DFT results

According to r²SCAN+rVV10, TiO2(HF)·H2O (P-1) has a total magnetic moment per atom of 0.0 μ_B/atom.

At the r2SCAN level, Rh5HgSn6 (P4/mmm) shows a total magnetic moment per atom of 0.0 μ_B/atom.

At the r2SCAN level, Nb2MoReAu2 (P4mm) shows a total magnetic moment per atom of 0.0 μ_B/atom.

According to r2SCAN, Ta2WSi (P42/nbc) has a total magnetic moment per atom of 0.0 μ_B/atom.

According to r2SCAN, Co2MnGe (Imm2) has a total magnetic moment per atom of 1.6 μ_B/atom. Measurements on Co2MnGe (Heusler, Fm-3m) find a saturation moment per atom of 1.23 μB.

According to r2SCAN, Fe3NiSi4 (R3) has a total magnetic moment per atom of 0.3 μ_B/atom.

At the r2SCAN level, ThMg35B72 (Cm) shows a total magnetic moment per atom of 0.0 μ_B/atom.

According to r2SCAN, Ni8Pt8B (Amm2) has a total magnetic moment per atom of 0.5 μ_B/atom.

At the r2SCAN level, β-MnNi shows a total magnetic moment per atom of 2.4 μ_B/atom.

According to OFR2, Mo9Zn7Al20 (C2/m) has a total magnetic moment per atom of 0.0 μ_B/atom.

At the r²SCAN+D4 level, LaBiO2I2 (P4mm) shows a total magnetic moment per atom of 0.0 μ_B/atom.

According to r2SCAN, FeBAs (Cmcm) (remark: the magnetic order is undecided) has a total magnetic moment per atom of 0.0 μ_B/atom.

At the r2SCAN level, CeThO4 (Fd-3m) shows a total magnetic moment per atom of 0.0 μ_B/atom.

At the r²SCAN+rVV10 level, AgCuReCl6 (R-3) shows a total magnetic moment per atom of 0.0 μ_B/atom.

At the r²SCAN+rVV10 level, CoIn3 (P42/mnm) shows a total magnetic moment per atom of 0.0 μ_B/atom.

At the r²SCAN+rVV10 level, BaBr2 (P-3m1) shows a total magnetic moment per atom of 0.0 μ_B/atom.

At the r²SCAN+rVV10 level, NiSe6I2 (P-1) shows a total magnetic moment per atom of 0.0 μ_B/atom.

According to r2SCAN, Ba2SbBr (R-3m) has a total magnetic moment per atom of 0.0 μ_B/atom.

According to BEEF-vdW, Gd2Ge2O7 (P41212) has a total magnetic moment per atom of 0.0 μ_B/atom.

According to r2SCAN, Ni3Al4O9 (Cm) has a total magnetic moment per atom of 0.0 μ_B/atom.

At the r2SCAN level, Na6Pt2O (Fm-3m) shows a total magnetic moment per atom of 0.0 μ_B/atom.

At the r2SCAN level, Y3Bi(CN2)6 (R3) shows a total magnetic moment per atom of 0.0 μ_B/atom.

At the r2SCAN level, MoNiP2 (P63/mmc) shows a total magnetic moment per atom of 0.0 μ_B/atom.

At the r2SCAN level, OsIrSiP3 (Pm) shows a total magnetic moment per atom of 0.0 μ_B/atom.

According to r2SCAN, BaSr3Ge2 (P21/m) has a total magnetic moment per atom of 0.0 μ_B/atom.

At the HSE06 level, CuBF4 (I-4) shows a total magnetic moment per atom of 0.0 μ_B/atom.

According to r²SCAN+rVV10, BaNbO3 (Cmcm) has a total magnetic moment per atom of 0.0 μ_B/atom.

According to r2SCAN, IrPt8Zn2Al (P4/mmm) has a total magnetic moment per atom of 0.0 μ_B/atom.

According to r2SCAN, Pb8Cr7SiO32 (P1) has a total magnetic moment per atom of 0.0 μ_B/atom.

At the r2SCAN level, Cr2Mn7Si2B9 (Cmcm) (remark: the magnetic order is undecided) shows a total magnetic moment per atom of 0.0 μ_B/atom.

At the r²SCAN+rVV10 level, Sc2Hf5S13 (R3) shows a total magnetic moment per atom of 0.0 μ_B/atom.

At the HSEsol level, Mg16TcSb7N24 (Pm) shows a total magnetic moment per atom of 0.0 μ_B/atom.